First-principles data

Calculations on Na3PtSb [P2_13, No. 198] with DFT (r2SCAN) yield an enthalpy of formation of -0.4 eV/atom.

Experimentally, ZrO2 (monoclinic, P21/c) has a formation enthalpy of -1100.6 kJ/mol (298 K). Calculations on ZrO2 [Cmcm, No. 63] with DFT-PBE yield an enthalpy of formation of -3.3 eV/atom.

Calculations on Y2NiN2 [I4/mmm] with DFT (r2SCAN) yield an enthalpy of formation of -1.5 eV/atom.

Calculations on K2TaSbO6 [Fm-3m] with DFT-PBE yield an enthalpy of formation of -2.1 eV/atom.

With DFT (r2SCAN), we obtain for Rb4AgAu3 [Im-3m, No. 229] an enthalpy of formation of -0.2 eV/atom.

With DFT (r2SCAN), we obtain for Fe2Co2Zn [R-3m, No. 166] an enthalpy of formation of -0.1 eV/atom.

Calculations on MoReB [P4/mbm, No. 127] with DFT-PBE yield an enthalpy of formation of -0.3 eV/atom.

With r2SCAN+U, we obtain for Fe8Ge3O16 [P1, No. 1] an enthalpy of formation of -1.7 eV/atom.

With DFT (r2SCAN), we obtain for CuVSe2 [I-42d, No. 122] an enthalpy of formation of -0.6 eV/atom.

With r2SCANh, we obtain for Ag3PS4 [I-43m] an enthalpy of formation of -0.2 eV/atom.

Calculations on Mn2CoNi [P4/mmm, No. 123] with DFT (r2SCAN) yield an enthalpy of formation of -0.2 eV/atom.

Calculations on Co2Ni3Ga6 [P4/mmm] with DFT (r2SCAN) yield an enthalpy of formation of -0.3 eV/atom.